Simulation summary

Calculations on Rh deposition on an Rh(111) substrate by thermal ALD with sequential exposures to RhF6 and then HCHO (doses: 10 Pa for 2 s then 100 Pa for 10 s, with 5 s purges) with a mean-field microkinetic model on r2SCAN+rVV10//rev-vdW-DF2 (worse than guessing on published processes) (remark: this model missed its lab check; saturation is unsure, as dense layers rebuild the surface; the slab's lower magnetic state isn't used; self-limited growth) yield a net Rh deposition per ALD cycle at 400 °C of 0.53 atoms/nm².